[DFT (r2SCAN)] Na5Au12 (space group #119): atomic volume = 21.1 Å^3/atom